Crystal  Space group  Functional  Result
UTm<sub>2</sub>Cs<sub>2</sub>S<sub>6</sub>  C2/m, #12  r²SCAN+rVV10  Bader volume averaged over Cs sites 37.1 Å³; Bader volume averaged over Tm sites 14.5 Å³; Bader volume averaged over U sites 19.6 Å³; Bader volume averaged over S sites 32.5 Å³
Np<sub>2</sub>CaLiO<sub>8</sub>  Cm, #8  r²SCAN+U  magnitude of the Ca quadrupole coupling constant 2.17 MHz; highest Ca NQR frequency 0.448 MHz
CrAg<sub>2</sub>F<sub>7</sub>  C2/c, #15  r²SCAN+U  valence-band hole effective mass at an angle of 12° to a 1.7 m_0; m*<sub>h</sub>,b 5.5 m_0; m<sub>h</sub> at 12° to the (001) plane normal 7.0 m_0
CoLaC<sub>2</sub>  Cc, #9  r2SCAN  Bader volume averaged over La sites 19.2 Å³; Bader volume averaged over Co sites 13.0 Å³; Bader volume averaged over C sites 10.9 Å³
LaPd15Bi4  P4/mmm  r2SCAN  Bader volume averaged over La sites 17.9 Å³; Bader volume averaged over Pd sites 17.1 Å³; Bader volume averaged over Bi sites 19.0 Å³
Co<sub>8</sub>Mg<sub>3</sub>La  R3m, #160  r²SCAN + spin-orbit coupling  MCA constant 0.98 MJ/m³; magneto-crystalline anisotropy energy E<sub>MCA</sub> 0.13 meV per magnetic atom; μ₀H_a 3.1 T; magnetic hardness parameter κ 1.38; theoretical maximum energy product 129 kJ/m³; spin magnetization μ₀M 0.81 T
MoHgCl<sub>5</sub>  P-1, #2  r²SCAN+U+rVV10 shifted to the HSE06 gap  principal index of refraction at λ = 589 nm with vibration direction 39° from c 1.93; n(589 nm) at 36° from the b axis 1.96; refractive index at 589 nm for light polarized at 24° to a 2.22
PbMoB<sub>2</sub>O<sub>6</sub>  R-3, #148  r²SCAN+U  nearest-neighbour bond length d(B–O) 1.38 angstrom; nearest-neighbour bond length d(Mo–O) 2.04 angstrom; nearest-neighbour bond length d(Pb–O) 2.56 angstrom
NbFeSr<sub>2</sub>O<sub>6</sub>  P4/mmm, #123  r²SCAN+U shifted to the HSE06 gap  refractive index at 589 nm (E ⊥ c) 2.24; n (E ∥ c, λ = 589 nm) 2.25
ScAuZn11  C2/m  r2SCAN  modulus of rigidity 50.5 GPa; Young's modulus E 130 GPa; ν 0.29; volumetric mass density 8.12 g/cm³; hydrostatic bulk modulus 102 GPa; A<sub>U</sub> 0.18
SnAu<sub>2</sub>RhBa<sub>8</sub>  P2/m, #10  r2SCAN  Sn 5s orbital occupancy per atom 1.8; band center ε_5s − E<sub>F</sub> of occupied Sn states -6.61 eV; Sn 5p orbital occupancy per atom 4.2; band center ε_5p − E<sub>F</sub> of occupied Sn states -1.12 eV
EuBaH<sub>2</sub>I<sub>2</sub>  P4mm, #99  r²SCAN+rVV10  electron effective mass for density of states calculations 0.70 m_0; effective density of states in the conduction band at 300 K 1.5e+19 per cm³; E(next same-spin CB) − E(lowest CB) 0.25 eV; valence band DOS mass 40 m_0; hole effective density of states (Nv) at 300 K 6.4e+21 per cm³; energy separation to the next valence band of the same spin 0.00 eV
ZnPt<sub>2</sub>Ni<sub>8</sub>  C2/m, #12  r2SCAN  magnitude of the Pt spin magnetic moment with spin-orbit coupling 0.29 Bohr magnetons; total spin magnetic moment with spin-orbit coupling 5.74 μB per formula unit
Al<sub>9</sub>MnSr  P6<sub>3</sub>/mmc, #194  r2SCAN  nearest-neighbour bond length d(Mn–Al) 2.49 angstrom; nearest-neighbour bond length d(Sr–Al) 3.32 angstrom
CaTeO3  Pca21  r²SCAN+rVV10  m<sub>h</sub>* (∥ c) 1.8 m_0; hole effective mass along the a axis 3.6 m_0; m*<sub>h</sub>,b 5.2 m_0
Am<sub>2</sub>CeO<sub>4</sub>  Pbam, #55  r²SCAN+U  computed band gap E<sub>g</sub> 0.00 eV